DFT results

Crystal & Symmetry & Case & Functional & Result & experiment \\
\hline
CaPtSi & P213 & - & BEEF-vdW & DOS near EF (about ±0.4 eV) 0.296 states/eV per atom & - \\
L12 Pt$_{3}$Co & - & substitutional Na impurity at the Co site, 1 of 8 replaced & GGA-PBEsol & a-axis lattice constant 3.842 Å; doped-site bond distance d_avg, averaged over the 12 nearest neighbours 2.757 Å; volume change per atom 0.958 % & - \\
SrAu2Ga2Sn & P-3m1 & (11-20)-oriented surface, 6.8 Å thick film & r2SCAN+SOC & DOS near EF (about ±0.2 eV) 0.389 states/eV per atom & - \\
KIrS2 & R-3m & neutral S_{i} center, supercell of 28 atoms & SCAN0 & theoretical largest Eg near the Fermi energy 3.421 eV; theoretical highest occupied to lowest unoccupied eigenvalue gap 3.421 eV & - \\
Ta3MoSi2 & Fmm2 & - & WC & DOS near EF (about ±0.2 eV) 0.791 states/eV per atom & - \\
Sc5Ir6Sn & C2/m & Nb_{Sc} center (site 2 of 3), 1-in-10 replacement & HSE & DOS near EF (about ±0.4 eV) 0.211 states/eV per atom & - \\
AgAl & P21/m & - & r2SCAN+D3(BJ)-ATM+SOC & DOS near EF (about ±0.2 eV) 0.220 states/eV per atom & - \\
pyrite-type GeN2 & - & F_{N} center, with 6.25% fluorine & HSE & a-axis lattice constant 4.687 Å; mean nearest-neighbor distance dNN of the dopant site 2.016 Å; volume change per atom 1.919 % & - \\
Fr2NaAgS2 & C2/m & - & r2SCAN+rVV10 & hole eff. mass (directional harmonic avg.) 1.225 m_e & - \\
gamma-Si3N4 & Fd-3m & Pt substituting for Si (6-fold site), 16.7% Pt & DSH & theoretical largest Eg near the Fermi energy 4.369 eV; theoretical highest occupied to lowest unoccupied eigenvalue gap 4.369 eV & undoped Si3N4 (γ, spinel, Fd-3m): band gap 5.05 eV \\
GaIn4BP6 & Cm & - & PET-MAD-S 1.6+D3(BJ) (machine-learned potential) & formation energy -0.22 eV/atom & - \\
Cu2Ni2Zn4SiGe & P2/m & - & GGA-PBEsol & V/N 13.4 Å³/atom & - \\